Calculated properties

Within HSE06, the (Sc$_{Al}$–Ti$_{Al}$) defect complex in wurtzite AlN (space group P6$_{3}$mc) (charge 0, spin 1/2, about Cs symmetry, nucleus: Ti with 4 N at 1.96 to 2.04 Å, part of the defect and with the most spin) (remark: transition-metal guests' couplings missed their lab check; the orbital term is left out, and may be large) is found to have an A$_{dip}$(⁴⁷Ti) (A∥ = A$_{iso}$ + 2A_dip) of 13.3 MHz.